crystal & system & theory & remark & I_IR per cell (in-plane, x + y) [km/mol] \\
\hline
OH-terminated α-cristobalite SiO2(101) with 4.9 single Si-OH groups per nm² & band of the symmetric C-H stretch of CH3 bonded to C (4 modes per cell) at the reacting site after the step O-SiMe3* + [AlMe2(OiPr)]2 → O-Al2Me3(OiPr)2* + SiMe4 (earlier: SiMe3(NMe2) binds at O-H and loses NMe2 as HNMe2), 1.6 nm² cell & GGA-PBEsol & not checked against measurements; the product may have lower forms; rough, from few k-points & 30 \\